With r²SCAN, we obtain for orthorhombic Sc2Li4O5 in #65 a phonon thermal conductivity κph in the direction where it is highest, from the Boltzmann equation with r2SCAN at room temperature of 6.74 W/m·K. With r²SCAN, we obtain for the (0001) surface of Nd2Ho2Ir3 in R-3m a work function of 2.2 eV. With r²SCAN, we obtain for monoclinic Hf2Se3 in #9 a net spin moment of 0.0 μB/atom. With HSE06, we obtain for GdScO3 in Pnma a phonon mean free path at which the normalized cumulative κL reaches 0.5 (BTE with HSE06, T = 300 K) of 58.7 nm and a Γ_4ph/Γ_total of heat-carrying modes (300 K, BTE, HSE06) of 14.4 %. Calculations on LiC2O2 in C2/m with BSE on r2SCAN yield a C K-edge linear dichroism of 17.00 Mb and a BSE depth of the lowest-energy C K-edge XAS peak below the CBM of 4.5 eV. Calculations on Ruddlesden-Popper Fe2Sr3O6 with HSE06 yield a calculated energy gap of 3.2 eV. With r²SCAN, we obtain for trigonal Co2Fe7(11-21) surface in #164 a surface energy per unit area of 2.8 J m⁻². Calculations on rhombohedral Ni3Co4 in #166 with r2SCAN+rVV10 yield a formation energy from the elements of 0.0 eV/atom. Calculations on tetragonal In6IrBa(1 0 1) surface in #123 with r²SCAN yield a work function of 3.0 eV. Calculations on orthorhombic Ga2Pt5Fe(3 1 1) surface in #65 with r²SCAN yield a work function of 4.9 eV. With HSE06, on the structure from r2SCAN, of the electrons alone, at long wavelengths, we obtain for Y2BeO4 in Pnma a refractive index n (HSE06) of 1.832 and an optical birefringence from the HSE06 hybrid functional of 0.027. Calculations on monoclinic Sr3Ge2O7 in #14 with r2SCAN+rVV10 yield a V/N of 16 A^3/atom.